First-principles data

At the r²SCAN level, an O vacancy with added NH near the interface of amorphous Al2O3 on amorphous InGaZnO4 (0.4 Å into the amorphous Al2O3 from interface 2) (remark: one site in one model; a metastable level in HSE06; the passivant doesn't stay bonded at the defect; the same calculation in HSE06 missed its lab check) shows a +1/0 trap level above the valence band edge of amorphous InGaZnO4 of 0.51 eV.